[B3LYP] half-Heusler SnNiTi [No. 216]: C33 = 219 GPa, C44 = 67.5 GPa, C66 = 67.5 GPa
[r2SCAN+rVV10] bromargyrite (AgBr): formation energy from the elements = -0.44 eV atom⁻¹; vs measured: formation enthalpy -100.4 kJ/mol, or -0.5203 eV/atom (298.15 K)